3C-SiC (F-43m), Fe on Si's site, 3C polytype, charge -1, spin 5/2, about Td symmetry, nucleus: C with 4 Si at 1.88 to 1.89 Å, 3.61 Å from the atom with the most spin, mean of 12 alike by PBEsol on HSE06 geometries → ¹³C Fermi contact term a 0.06 MHz, ¹³C anisotropic hyperfine parameter b (A∥ = a + 2b) 0.30 MHz, spin density integrated over the atom's Voronoi cell 0.005 electrons
C (Fd-3m), Si on C's site next to a vacancy of C, charge +1, spin 1/2, about C2h symmetry, nucleus: C with 4 C at 1.54 to 1.56 Å, 2.49 Å from the atom with the most spin, mean of 2 alike by r2SCAN on HSE06 geometries (remark: in a test radical the isotropic part was over 25% off the all-electron value) → ¹³C Fermi contact term a 7.81 MHz, ¹³C anisotropic hyperfine parameter b (A∥ = a + 2b) 2.27 MHz